Relaxed structures from a DFT study of TaCl5 adsorbed on Al-terminated Al3Ta(110) precovered with 3.6 CH3CH(CH2)CH3 per nm²

They can include metastable forms and reference structures, such as a clean host or a free molecule. Learned potentials proposed many of the starting structures, and made any amorphous part.

A slab (Al66C20Cl5H45Ta19, net moment 0.1 μB), relaxed in rev-vdW-DF2 with the first 48 atoms held:
155
Lattice="10.8783 0 0 -2.7196 12.8247 0 0 0 27.5" pbc="T T F"
Al 1.36 2.138 6
Al 4.079 2.138 6
Al 6.799 2.138 6
Al 9.518 2.138 6
Al -1.36 6.412 6
Al 1.36 6.412 6
Al 4.079 6.412 6
Al 6.799 6.412 6
Al -1.36 10.687 6
Al 1.36 10.687 6
Al 4.079 10.687 6
Al 6.799 10.687 6
Al 0 0 7.36
Ta 2.72 0 7.36
Al 5.439 0 7.36
Ta 8.159 0 7.36
Ta 0 4.275 7.36
Al 2.72 4.275 7.36
Ta 5.439 4.275 7.36
Al 8.159 4.275 7.36
Al 0 8.55 7.36
Ta 2.72 8.55 7.36
Al 5.439 8.55 7.36
Ta 8.159 8.55 7.36
Al 1.36 2.138 8.72
Al 4.079 2.138 8.72
Al 6.799 2.138 8.72
Al 9.518 2.138 8.72
Al -1.36 6.412 8.72
Al 1.36 6.412 8.72
Al 4.079 6.412 8.72
Al 6.799 6.412 8.72
Al -1.36 10.687 8.72
Al 1.36 10.687 8.72
Al 4.079 10.687 8.72
Al 6.799 10.687 8.72
Ta 0 0 10.079
Al 2.72 0 10.079
Ta 5.439 0 10.079
Al 8.159 0 10.079
Al 0 4.275 10.079
Ta 2.72 4.275 10.079
Al 5.439 4.275 10.079
Ta 8.159 4.275 10.079
Ta 0 8.55 10.079
Al 2.72 8.55 10.079
Ta 5.439 8.55 10.079
Al 8.159 8.55 10.079
Al 9.515 2.136 11.349
Al -1.36 6.425 11.351
Al 1.357 6.419 11.401
Al 4.07 6.399 11.41
Al 1.369 10.7 11.398
Al 4.082 10.686 11.398
Al 6.799 10.675 11.361
Al 1.347 2.122 11.48
Al 4.079 2.134 11.494
Al 6.807 2.149 11.488
Al 6.795 6.401 11.486
Al -1.354 10.695 11.481
Ta -0.036 4.308 12.74
Ta 5.417 4.274 12.746
Ta 8.161 8.554 12.714
Ta 0.016 12.812 12.708
Ta 5.47 12.796 12.741
Ta 2.723 8.559 12.884
Al 5.457 0.12 13.028
Al 8.112 4.278 12.999
Al 5.481 8.453 12.952
Al -0.039 8.655 12.954
Al -2.674 12.81 12.973
Al 2.687 4.168 13.082
Al 9.527 2.134 13.938
Al 9.47 6.444 13.934
Al 6.851 10.655 13.954
Al 4.09 6.306 14.088
Al 1.272 6.439 14.062
Al 4.183 10.684 14.058
Al 1.347 10.802 14.068
Al 1.317 2.074 14.313
Al 6.817 6.345 14.348
Al 4.071 2.164 14.395
Al 6.854 2.179 14.355
Al -1.397 10.753 14.369
Ta 2.761 8.571 15.816
H 0.725 4.548 15.955
H 3.446 0.557 16.147
H -0.111 0.93 16.131
C 0.684 1.695 16.214
Cl 0.611 7.435 16.209
Cl 4.91 9.669 16.206
H 4.336 12.484 16.159
C 4.099 1.436 16.305
C 7.295 2.436 16.317
H 7.973 3.309 16.322
C 7.027 6.867 16.296
H 7.859 7.593 16.299
Cl 1.848 10.825 16.308
H 5.11 1.013 16.371
Cl 3.752 6.359 16.361
C -1.273 10.61 16.385
H 6.123 7.469 16.477
H -0.495 9.836 16.487
H 9.148 5.187 16.637
H 1.525 1.134 16.653
H 6.347 2.818 16.719
H -0.808 11.551 16.736
H 7.067 11.784 16.664
H 8.913 1.162 16.929
H 10.025 3.019 16.906
H 7.865 9.419 16.874
C 0.933 4.154 16.963
H 2.022 4.066 17.064
C 7.144 0.019 17.198
C 7.873 1.355 17.248
C 0.207 2.824 17.154
H 4.566 4.034 17.187
H 6.692 4.928 17.208
C 8.46 10.232 17.327
C 7.227 5.864 17.438
H 2.648 2.373 17.521
H 6.135 0.093 17.621
C 3.694 2.083 17.639
C 8.713 5.551 17.586
C 7.53 11.404 17.593
H 0.594 4.902 17.696
H 4.954 12.08 17.78
H 9.264 6.462 17.875
C 4.426 3.363 18.046
H 8.089 12.238 18.046
Cl 2.722 8.594 18.276
H 6.722 11.117 18.282
H 8.903 4.788 18.355
H 3.11 0.173 18.549
H 5.415 3.165 18.48
H -1.205 8.835 18.505
C 0.262 2.401 18.63
C 7.901 1.828 18.71
H 5.587 6.609 18.686
C -1.85 9.714 18.656
C 3.726 1.057 18.784
H -0.25 1.445 18.801
H 8.384 2.808 18.822
H 3.844 3.909 18.807
C 6.665 6.401 18.761
H 4.748 0.705 18.986
H 1.3 2.288 18.97
H 7.17 7.339 19.044
H 6.877 1.912 19.102
H -1.236 10.493 19.138
H 8.434 1.107 19.348
H -0.211 3.161 19.272
H 8.224 9.437 19.356
H 6.817 5.676 19.578
H 3.342 1.498 19.718

A slab (Al66C20Cl5H45Ta19, net moment 0.4 μB), relaxed in rev-vdW-DF2 with the first 48 atoms held:
155
Lattice="10.8783 0 0 -2.7196 12.8247 0 0 0 27.5" pbc="T T F"
Al 1.36 2.138 6
Al 4.079 2.138 6
Al 6.799 2.138 6
Al 9.518 2.138 6
Al -1.36 6.412 6
Al 1.36 6.412 6
Al 4.079 6.412 6
Al 6.799 6.412 6
Al -1.36 10.687 6
Al 1.36 10.687 6
Al 4.079 10.687 6
Al 6.799 10.687 6
Al 0 0 7.36
Ta 2.72 0 7.36
Al 5.439 0 7.36
Ta 8.159 0 7.36
Ta 0 4.275 7.36
Al 2.72 4.275 7.36
Ta 5.439 4.275 7.36
Al 8.159 4.275 7.36
Al 0 8.55 7.36
Ta 2.72 8.55 7.36
Al 5.439 8.55 7.36
Ta 8.159 8.55 7.36
Al 1.36 2.138 8.72
Al 4.079 2.138 8.72
Al 6.799 2.138 8.72
Al 9.518 2.138 8.72
Al -1.36 6.412 8.72
Al 1.36 6.412 8.72
Al 4.079 6.412 8.72
Al 6.799 6.412 8.72
Al -1.36 10.687 8.72
Al 1.36 10.687 8.72
Al 4.079 10.687 8.72
Al 6.799 10.687 8.72
Ta 0 0 10.079
Al 2.72 0 10.079
Ta 5.439 0 10.079
Al 8.159 0 10.079
Al 0 4.275 10.079
Ta 2.72 4.275 10.079
Al 5.439 4.275 10.079
Ta 8.159 4.275 10.079
Ta 0 8.55 10.079
Al 2.72 8.55 10.079
Ta 5.439 8.55 10.079
Al 8.159 8.55 10.079
Al 9.517 2.141 11.35
Al 1.362 6.399 11.391
Al 4.078 6.413 11.42
Al 6.791 6.419 11.36
Al -1.35 10.683 11.359
Al 1.362 10.678 11.413
Al 4.081 10.697 11.397
Al 1.357 2.126 11.49
Al 4.089 2.131 11.474
Al 6.805 2.149 11.489
Al 9.509 6.406 11.453
Al 6.811 10.714 11.488
Ta 8.162 0.016 12.722
Ta -0.012 4.276 12.719
Ta 5.45 4.3 12.742
Ta 0.003 12.785 12.735
Ta 8.156 8.567 12.754
Al 8.159 4.294 12.907
Al -0.032 8.495 12.95
Ta 2.713 8.532 12.875
Al 0.007 0.058 12.96
Al 5.46 0.072 13.036
Al 5.464 8.621 12.977
Al 2.728 4.158 13.085
Al -1.375 10.689 13.948
Al 9.495 2.159 13.95
Al 1.31 6.32 14.043
Al 6.787 6.429 13.958
Al 4.11 6.346 14.097
Al 1.325 10.721 14.075
Al 4.109 10.727 14.06
Al 4.064 2.001 14.33
Al 9.447 6.398 14.251
Al 1.304 2.198 14.388
Al 6.811 2.329 14.371
Al 6.851 10.812 14.351
Ta 2.644 8.457 15.798
H 7.799 12.517 15.905
H 8.817 1.972 16.107
H 7.91 5.388 16.135
C 8.851 5.966 16.147
H 3.002 12.247 16.075
C 7.72 2.155 16.227
Cl 0.756 9.995 16.232
Cl 4.526 9.958 16.237
C 7.17 11.656 16.194
C 4.395 1.798 16.32
Cl 0.962 6.747 16.28
H 7.369 1.121 16.407
C 1.021 2.076 16.4
H 9.614 5.218 16.424
Cl 4.223 6.62 16.372
H 6.926 7.998 16.412
H 0.092 1.482 16.485
H 6.191 12.1 16.451
H 5.403 2.143 16.56
H 2.646 4.385 16.617
H 0.599 12.763 16.603
H 3.743 2.607 16.675
H 6.124 4.441 16.7
H 1.802 1.417 16.802
H 0.141 4.003 16.771
H -1.512 7.95 16.906
H -1.124 11.826 17.017
C 4.134 0.499 17.097
H 8.087 9.914 17.121
C 2.651 12.439 17.104
C 8.749 7.082 17.21
C 0.847 3.323 17.286
C 7.305 7.553 17.35
C 7.799 10.938 17.411
C 7.605 3.023 17.516
H 8.5 3.666 17.505
C 2.136 4.098 17.549
H 6.197 0.1 17.642
H 6.653 6.71 17.611
H 2.467 11.478 17.601
C 6.404 3.971 17.656
C -1.802 11.646 17.863
H 5.513 3.462 18.044
H 1.935 5.018 18.116
H 7.196 8.304 18.143
H 2.833 3.499 18.153
Cl 2.63 8.577 18.275
H -2.039 12.626 18.308
H 6.649 4.768 18.373
H 5.932 10.278 18.394
H 10.197 2.352 18.515
H -0.56 6.282 18.524
C 3.724 0.755 18.556
H 2.778 1.305 18.637
C 0.231 2.945 18.64
C 9.269 6.607 18.575
C 6.843 10.853 18.606
H -1.257 11.05 18.614
H 8.463 1.374 18.702
C 7.685 2.148 18.778
H 8.669 5.76 18.947
H 6.535 11.868 18.911
H 6.728 1.637 18.955
H 4.498 1.341 19.078
H 0.886 12.626 19.095
H 0.939 2.344 19.233
H -0.018 3.842 19.23
H 9.206 7.418 19.319
H 7.341 10.386 19.47
H 7.9 2.762 19.668

A slab (Al66C20Cl5H45Ta19, net moment 0.4 μB), relaxed in rev-vdW-DF2 with the first 48 atoms held:
155
Lattice="10.8783 0 0 -2.7196 12.8247 0 0 0 27.5" pbc="T T F"
Al 1.36 2.138 6
Al 4.079 2.138 6
Al 6.799 2.138 6
Al 9.518 2.138 6
Al -1.36 6.412 6
Al 1.36 6.412 6
Al 4.079 6.412 6
Al 6.799 6.412 6
Al -1.36 10.687 6
Al 1.36 10.687 6
Al 4.079 10.687 6
Al 6.799 10.687 6
Al 0 0 7.36
Ta 2.72 0 7.36
Al 5.439 0 7.36
Ta 8.159 0 7.36
Ta 0 4.275 7.36
Al 2.72 4.275 7.36
Ta 5.439 4.275 7.36
Al 8.159 4.275 7.36
Al 0 8.55 7.36
Ta 2.72 8.55 7.36
Al 5.439 8.55 7.36
Ta 8.159 8.55 7.36
Al 1.36 2.138 8.72
Al 4.079 2.138 8.72
Al 6.799 2.138 8.72
Al 9.518 2.138 8.72
Al -1.36 6.412 8.72
Al 1.36 6.412 8.72
Al 4.079 6.412 8.72
Al 6.799 6.412 8.72
Al -1.36 10.687 8.72
Al 1.36 10.687 8.72
Al 4.079 10.687 8.72
Al 6.799 10.687 8.72
Ta 0 0 10.079
Al 2.72 0 10.079
Ta 5.439 0 10.079
Al 8.159 0 10.079
Al 0 4.275 10.079
Ta 2.72 4.275 10.079
Al 5.439 4.275 10.079
Ta 8.159 4.275 10.079
Ta 0 8.55 10.079
Al 2.72 8.55 10.079
Ta 5.439 8.55 10.079
Al 8.159 8.55 10.079
Al 1.348 2.131 11.376
Al 9.512 2.132 11.428
Al 1.366 6.421 11.353
Al 4.088 6.397 11.415
Al 9.513 6.416 11.365
Al -1.363 10.689 11.352
Al 1.37 10.697 11.395
Al 4.086 10.696 11.42
Al 4.08 2.135 11.497
Al 6.799 2.14 11.496
Al 6.801 6.396 11.513
Al 6.788 10.678 11.499
Ta 0.002 4.342 12.725
Ta 5.431 4.266 12.743
Ta 8.2 8.554 12.727
Ta -0.033 12.818 12.709
Ta 5.442 12.817 12.748
Al -0.016 8.608 12.905
Ta 2.692 8.556 12.865
Al 8.135 12.788 12.917
Al 2.73 4.222 13.011
Al 8.147 4.243 13.032
Al 5.495 8.549 13.04
Al 5.434 0.119 13.064
Al 1.341 6.376 13.943
Al -1.367 10.689 13.94
Al 1.32 2.116 14.027
Al -1.368 6.5 13.995
Al 9.582 2.085 14.141
Al 4.142 6.371 14.074
Al 4.154 10.681 14.1
Al 1.323 10.815 14.072
Al 6.864 2.12 14.386
Al 4.038 2.187 14.422
Al 6.833 6.39 14.381
Al 6.892 10.762 14.416
H -0.008 4.789 15.844
Ta 2.168 8.482 15.783
C -0.058 1.927 15.897
H 1.034 1.698 16.029
H 10.386 0.946 16.158
H 8.33 5.292 16.151
Cl 3.256 6.269 16.225
Cl -0.09 7.579 16.176
Cl 4.273 9.679 16.239
H -1.372 12.314 16.188
H 3.047 0.82 16.282
C 7.369 5.834 16.274
H 3.978 12.39 16.318
C 3.82 1.605 16.374
C 7.048 2.3 16.398
C 7.211 10.637 16.433
Cl 1.238 10.716 16.354
H 4.748 1.036 16.536
H 7.649 3.219 16.503
H 6.639 5.043 16.526
H 1.449 4.118 16.581
H 6.715 9.667 16.612
H -1.654 9.854 16.61
H 6.048 2.609 16.716
C 0.374 4.286 16.745
H 9.426 3.217 16.931
H 4.612 4.208 16.949
H 6.577 11.399 16.924
C -0.377 2.985 16.979
H 8.629 1.007 17.085
H 8.008 7.719 17.111
C 8.57 10.578 17.144
H 5.48 7.614 17.197
C -1.613 11.927 17.193
C 7.588 1.243 17.373
H 2.46 2.834 17.445
C 4.109 12.747 17.351
C 7.491 6.804 17.454
C 3.477 2.454 17.612
H 0.272 4.972 17.598
H -2.262 12.657 17.698
H 5.83 0.014 17.804
H -0.677 11.866 17.762
C 4.344 3.689 17.879
H 4.644 11.969 17.916
C 6.11 7.184 17.984
Cl 2.256 8.36 18.227
H 9.346 5.955 18.252
C -0.094 2.446 18.39
H 5.278 3.436 18.399
H 5.593 6.291 18.372
H 0.973 2.237 18.533
H 3.8 4.402 18.52
H 10.231 1.521 18.595
C 8.325 6.188 18.585
C 8.425 10.087 18.593
H 7.9 9.129 18.657
H 2.731 0.754 18.796
C 7.601 1.782 18.813
H 6.165 7.916 18.804
C 3.433 1.594 18.886
H 8.102 2.758 18.888
H 7.855 5.254 18.938
H 4.427 1.173 19.104
H -0.393 3.192 19.143
H -1.465 9.972 19.067
H 6.571 1.908 19.178
H 7.849 10.824 19.179
H 8.402 6.872 19.446
H 8.106 1.081 19.499
H 3.132 2.198 19.758

A slab (Al66C20Cl5H45Ta19, net moment 0.5 μB), relaxed in rev-vdW-DF2 with the first 48 atoms held:
155
Lattice="10.8783 0 0 -2.7196 12.8247 0 0 0 27.5" pbc="T T F"
Al 1.36 2.138 6
Al 4.079 2.138 6
Al 6.799 2.138 6
Al 9.518 2.138 6
Al -1.36 6.412 6
Al 1.36 6.412 6
Al 4.079 6.412 6
Al 6.799 6.412 6
Al -1.36 10.687 6
Al 1.36 10.687 6
Al 4.079 10.687 6
Al 6.799 10.687 6
Al 0 0 7.36
Ta 2.72 0 7.36
Al 5.439 0 7.36
Ta 8.159 0 7.36
Ta 0 4.275 7.36
Al 2.72 4.275 7.36
Ta 5.439 4.275 7.36
Al 8.159 4.275 7.36
Al 0 8.55 7.36
Ta 2.72 8.55 7.36
Al 5.439 8.55 7.36
Ta 8.159 8.55 7.36
Al 1.36 2.138 8.72
Al 4.079 2.138 8.72
Al 6.799 2.138 8.72
Al 9.518 2.138 8.72
Al -1.36 6.412 8.72
Al 1.36 6.412 8.72
Al 4.079 6.412 8.72
Al 6.799 6.412 8.72
Al -1.36 10.687 8.72
Al 1.36 10.687 8.72
Al 4.079 10.687 8.72
Al 6.799 10.687 8.72
Ta 0 0 10.079
Al 2.72 0 10.079
Ta 5.439 0 10.079
Al 8.159 0 10.079
Al 0 4.275 10.079
Ta 2.72 4.275 10.079
Al 5.439 4.275 10.079
Ta 8.159 4.275 10.079
Ta 0 8.55 10.079
Al 2.72 8.55 10.079
Ta 5.439 8.55 10.079
Al 8.159 8.55 10.079
Al 1.355 2.144 11.346
Al -1.359 6.41 11.386
Al 1.363 6.423 11.356
Al 4.085 6.401 11.405
Al -1.376 10.687 11.35
Al 1.362 10.694 11.387
Al 4.082 10.694 11.423
Al 4.08 2.139 11.483
Al 6.79 2.135 11.485
Al 9.511 2.139 11.5
Al 6.808 6.392 11.508
Al 6.791 10.689 11.512
Ta 0.031 4.319 12.728
Ta 5.438 4.265 12.728
Ta 8.188 8.538 12.725
Ta -0.042 12.813 12.705
Ta 5.411 12.817 12.753
Al 2.75 4.255 12.903
Ta 2.671 8.549 12.862
Al -0.036 8.607 12.909
Al 10.823 0.034 13.031
Al 5.407 0.102 13.049
Al 8.159 4.194 13.041
Al 5.482 8.569 13.045
Al 1.386 2.135 13.933
Al -1.427 10.69 13.932
Al 1.356 6.322 13.958
Al 4.162 6.37 14.057
Al -1.349 6.47 14.052
Al 4.099 10.7 14.104
Al 1.284 10.807 14.063
Al 6.841 2.04 14.357
Al 9.627 2.193 14.411
Al 4.076 2.337 14.381
Al 6.837 6.388 14.361
Al 6.818 10.784 14.399
Ta 2.04 8.447 15.747
H 0.564 4.533 15.953
H -2.09 12.777 16.013
H 2.236 1.722 16.118
Cl 3.067 6.165 16.122
Cl -0.245 7.51 16.143
H 8.406 5.349 16.174
Cl 4.134 9.697 16.222
C 3.292 2.042 16.256
C 7.416 5.839 16.253
Cl 0.928 10.57 16.333
H 2.903 12.259 16.272
H 3.768 1.059 16.446
C 6.557 1.97 16.364
C 9.66 2.387 16.436
H -1.682 10.272 16.37
C 7.075 10.642 16.407
H 5.494 2.143 16.539
H 6.729 5.01 16.502
H 8.783 3.018 16.646
H 6.746 9.61 16.616
H 7.027 2.911 16.691
H 7.883 0.307 16.844
H 9.402 1.377 16.784
H 4.868 4.331 16.886
H 5.44 7.585 16.878
H 6.356 11.309 16.918
C 0.182 4.401 16.977
H 7.982 7.759 17.044
C 8.47 10.844 16.998
C -2.002 12.311 17.009
H 0.833 2.349 17.094
H -0.763 4.954 17.05
C 6.981 0.792 17.259
C -0.074 2.937 17.29
C 3.169 12.567 17.294
H 2.44 3.625 17.374
C 7.432 6.866 17.393
H -0.966 12.443 17.355
C 3.288 2.943 17.518
H 0.059 0.043 17.695
H 0.883 4.876 17.682
H 4.978 0.139 17.768
C 4.485 3.857 17.801
C 6.015 7.287 17.766
H 3.469 11.674 17.858
H 5.477 6.456 18.246
Cl 2.181 8.265 18.173
H 5.32 3.329 18.279
C 8.6 10.284 18.421
H 4.166 4.657 18.487
H 9.219 6.161 18.467
H 6.009 8.137 18.467
H 8.365 9.213 18.465
C 8.147 6.327 18.641
C 7.277 1.232 18.699
H 2.116 1.479 18.679
H 7.979 2.072 18.739
C 3.01 2.109 18.779
C -0.387 2.809 18.789
H -1.256 10.423 18.81
H 3.863 1.447 18.997
H 9.602 3.407 19.046
H 7.695 5.37 18.954
H 10.298 1.767 19.088
H 7.904 10.812 19.095
H 6.348 1.544 19.201
H 7.702 0.399 19.284
H 0.45 3.189 19.394
H 8.052 7.031 19.482
H 2.87 2.762 19.655

A slab (Al66C20Cl5H45Ta19, net moment 0.7 μB), relaxed in rev-vdW-DF2 with the first 48 atoms held:
155
Lattice="10.8783 0 0 -2.7196 12.8247 0 0 0 27.5" pbc="T T F"
Al 1.36 2.138 6
Al 4.079 2.138 6
Al 6.799 2.138 6
Al 9.518 2.138 6
Al -1.36 6.412 6
Al 1.36 6.412 6
Al 4.079 6.412 6
Al 6.799 6.412 6
Al -1.36 10.687 6
Al 1.36 10.687 6
Al 4.079 10.687 6
Al 6.799 10.687 6
Al 0 0 7.36
Ta 2.72 0 7.36
Al 5.439 0 7.36
Ta 8.159 0 7.36
Ta 0 4.275 7.36
Al 2.72 4.275 7.36
Ta 5.439 4.275 7.36
Al 8.159 4.275 7.36
Al 0 8.55 7.36
Ta 2.72 8.55 7.36
Al 5.439 8.55 7.36
Ta 8.159 8.55 7.36
Al 1.36 2.138 8.72
Al 4.079 2.138 8.72
Al 6.799 2.138 8.72
Al 9.518 2.138 8.72
Al -1.36 6.412 8.72
Al 1.36 6.412 8.72
Al 4.079 6.412 8.72
Al 6.799 6.412 8.72
Al -1.36 10.687 8.72
Al 1.36 10.687 8.72
Al 4.079 10.687 8.72
Al 6.799 10.687 8.72
Ta 0 0 10.079
Al 2.72 0 10.079
Ta 5.439 0 10.079
Al 8.159 0 10.079
Al 0 4.275 10.079
Ta 2.72 4.275 10.079
Al 5.439 4.275 10.079
Ta 8.159 4.275 10.079
Ta 0 8.55 10.079
Al 2.72 8.55 10.079
Ta 5.439 8.55 10.079
Al 8.159 8.55 10.079
Al 1.358 2.136 11.341
Al -1.377 10.686 11.348
Al -1.36 6.411 11.388
Al 1.364 6.421 11.353
Al 4.085 6.405 11.411
Al 1.357 10.691 11.378
Al 4.078 10.697 11.428
Al 4.078 2.14 11.511
Al 6.788 2.138 11.488
Al 9.51 2.134 11.485
Al 6.808 6.399 11.502
Al 6.79 10.688 11.516
Ta 0.024 4.307 12.725
Ta 5.441 4.279 12.735
Ta 8.191 8.546 12.72
Ta -0.043 12.813 12.719
Ta 5.413 12.819 12.743
Al 2.748 4.257 12.893
Ta 2.673 8.541 12.856
Al -0.031 8.59 12.888
Al 10.825 0.02 13.001
Al 5.407 0.128 13.08
Al 8.159 4.207 13.06
Al 5.484 8.581 13.053
Al 1.404 2.128 13.924
Al -1.413 10.68 13.93
Al 1.345 6.297 13.951
Al 1.317 10.782 14.035
Al 4.147 6.377 14.079
Al -1.357 6.473 14.064
Al 4.114 10.711 14.114
Al 9.586 2.144 14.345
Al 6.828 6.423 14.341
Al 6.833 2.074 14.362
Al 6.85 10.784 14.432
Al 4.108 2.491 14.523
Ta 2.002 8.36 15.733
H 0.3 4.492 15.967
Cl -0.304 7.382 16.119
H 2.171 2.334 16.168
H 8.427 5.513 16.162
C 7.403 5.929 16.238
Cl 3.192 6.146 16.182
Cl 0.728 10.407 16.232
H -1.625 12.442 16.184
H 2.204 12.65 16.183
C 9.972 2.065 16.341
Cl 4.008 9.78 16.251
H 4.709 12.597 16.311
C 6.756 1.837 16.387
C 3.266 2.316 16.39
H 0.126 1.692 16.454
H 6.78 5.045 16.475
C 7.036 10.695 16.457
H 3.433 1.24 16.568
H 9.334 1.237 16.683
H 5.814 2.292 16.703
H 6.545 9.727 16.656
H -1.837 9.957 16.745
H 7.536 2.512 16.768
H 8.916 3.872 16.925
H 5.403 7.692 16.886
H 6.37 11.466 16.884
C 6.851 0.425 16.998
C 0.147 4.232 17.028
H 7.913 7.844 17.078
C 2.736 12.669 17.147
C 9.824 3.321 17.22
C 8.371 10.705 17.214
C -1.829 12.07 17.204
H 1.043 3.712 17.377
H 5.266 4.182 17.438
C 7.375 6.932 17.398
H 2.774 4.021 17.576
H 0.061 5.16 17.608
H 2.762 11.651 17.553
C 3.373 3.111 17.723
H -2.481 12.804 17.701
H 4.868 0.462 17.842
C 5.946 7.315 17.762
H -0.875 12.052 17.753
H 5.395 6.444 18.147
C 4.725 3.628 18.217
Cl 2.077 8.236 18.158
C 7.514 0.34 18.381
H 8.58 0.593 18.371
H 9.155 6.169 18.428
H 5.91 8.097 18.536
H 1.713 1.937 18.558
H 5.381 2.828 18.591
C 8.093 6.368 18.631
C 9.687 3.005 18.721
C 8.177 10.285 18.68
C 2.709 2.301 18.848
H 7.7 9.302 18.767
H 4.703 12.138 18.771
H 7.621 5.423 18.949
H -0.448 2.258 19.04
H 8.691 2.622 18.974
H 7.012 1.013 19.095
H 3.319 1.42 19.104
H 4.549 4.322 19.055
H -1.733 10.242 19.206
H 7.538 11.017 19.202
H 9.854 3.915 19.318
H 8.039 7.071 19.478
H 2.597 2.909 19.76

A slab (Al66C20Cl5H45Ta19), relaxed in rev-vdW-DF2 with the first 48 atoms held:
155
Lattice="10.8783 0 0 -2.7196 12.8247 0 0 0 27.5" pbc="T T F"
Al 1.36 2.138 6
Al 4.079 2.138 6
Al 6.799 2.138 6
Al 9.518 2.138 6
Al -1.36 6.412 6
Al 1.36 6.412 6
Al 4.079 6.412 6
Al 6.799 6.412 6
Al -1.36 10.687 6
Al 1.36 10.687 6
Al 4.079 10.687 6
Al 6.799 10.687 6
Al 0 0 7.36
Ta 2.72 0 7.36
Al 5.439 0 7.36
Ta 8.159 0 7.36
Ta 0 4.275 7.36
Al 2.72 4.275 7.36
Ta 5.439 4.275 7.36
Al 8.159 4.275 7.36
Al 0 8.55 7.36
Ta 2.72 8.55 7.36
Al 5.439 8.55 7.36
Ta 8.159 8.55 7.36
Al 1.36 2.138 8.72
Al 4.079 2.138 8.72
Al 6.799 2.138 8.72
Al 9.518 2.138 8.72
Al -1.36 6.412 8.72
Al 1.36 6.412 8.72
Al 4.079 6.412 8.72
Al 6.799 6.412 8.72
Al -1.36 10.687 8.72
Al 1.36 10.687 8.72
Al 4.079 10.687 8.72
Al 6.799 10.687 8.72
Ta 0 0 10.079
Al 2.72 0 10.079
Ta 5.439 0 10.079
Al 8.159 0 10.079
Al 0 4.275 10.079
Ta 2.72 4.275 10.079
Al 5.439 4.275 10.079
Ta 8.159 4.275 10.079
Ta 0 8.55 10.079
Al 2.72 8.55 10.079
Ta 5.439 8.55 10.079
Al 8.159 8.55 10.079
Al 1.361 2.13 11.364
Al 6.806 2.137 11.365
Al 1.358 6.413 11.415
Al 4.075 6.412 11.38
Al 9.515 6.417 11.385
Al 1.352 10.689 11.351
Al 6.793 10.689 11.391
Al 4.085 2.129 11.491
Al 9.526 2.136 11.497
Al 6.794 6.416 11.487
Al -1.363 10.684 11.497
Al 4.068 10.694 11.501
Ta 5.444 4.274 12.74
Ta 8.144 8.546 12.746
Ta -0.001 12.816 12.749
Ta 8.159 0.008 12.762
Ta 0.019 4.285 12.762
Ta 2.692 8.555 12.759
Al 5.439 0.023 12.988
Al 2.742 4.241 12.997
Al 8.165 4.31 13.025
Al -0.026 8.575 12.952
Al 5.421 8.561 13.011
Al -2.715 12.811 13.029
Al 1.35 10.708 13.949
Al 1.389 2.128 13.964
Al 6.827 2.158 13.964
Al -1.347 6.443 14.013
Al 1.355 6.414 14.048
Al 4.047 6.395 13.994
Al 6.8 10.693 14.012
Al 9.544 2.147 14.331
Al 4.095 2.157 14.32
Al 6.789 6.452 14.307
Al -1.362 10.638 14.337
Al 4.083 10.704 14.358
H 2.534 4.044 16.099
H 0.12 9.531 16.158
C -0.79 10.163 16.237
C 4.363 1.926 16.306
C 9.997 1.951 16.299
C 6.378 6.261 16.288
H 9.052 7.38 16.269
C 3.668 10.502 16.337
H 7.411 0.242 16.411
H 4.619 0.856 16.427
H 0.211 1.769 16.361
H 7.733 3.582 16.351
H 6.373 5.164 16.418
H 5.318 6.559 16.439
H 7.075 8.94 16.513
H 3.615 9.4 16.453
H 2.632 10.857 16.527
H 9.53 1.01 16.637
H 5.252 2.5 16.631
H -1.572 9.479 16.61
H -2.385 12.327 16.669
H 0.116 12.036 16.839
H 2.308 1.684 16.904
H -0.744 4.013 16.898
H 9.034 5.752 17.014
C 2.827 3.762 17.127
H 5.642 10.845 17.141
C 3.188 2.28 17.227
C 8.733 6.799 17.156
C 9.651 3.086 17.269
C 8.142 3.315 17.341
C -0.571 11.276 17.267
H 3.688 4.389 17.413
C 7.228 6.951 17.366
C 4.598 11.116 17.393
C 4.5 12.635 17.408
C 6.851 8.425 17.465
C -1.898 11.96 17.587
H 6.212 0.128 17.724
H 7.627 2.404 17.681
Cl 1.474 7.124 17.721
H 5.776 8.534 17.659
H 1.985 4.018 17.789
H 7.881 4.123 18.042
H 9.303 7.2 18.007
H 7.943 0.241 18.117
H 8.287 11.246 18.065
H 6.983 6.477 18.339
H 7.4 8.939 18.271
H 1.047 10.26 18.332
H -1.771 12.815 18.268
C 0.07 10.72 18.545
C 3.502 1.9 18.679
H 0.407 2.632 18.655
C 10.199 2.806 18.675
H 3.774 0.837 18.762
H 4.311 9.483 18.835
C 4.286 10.58 18.796
H -0.576 9.944 18.991
H 9.725 1.907 19.102
H 4.351 2.497 19.053
H 3.279 10.905 19.106
H 2.644 2.087 19.345
H 0.219 11.508 19.301
H 10 3.65 19.357
Cl 4.191 6.6 19.45
H 5.005 10.963 19.539
Ta 1.913 6.802 19.953
Cl -0.374 6.939 20.419
Cl 1.959 4.727 20.903
Cl 2.32 8.616 21.262
